DFT results

| compound | space group | theory | calculated band gap with spin-orbit coupling [eV] |
|---|---|---|---|
| Rb6Ti7Te14 | R3 | r2SCAN | 0.16 |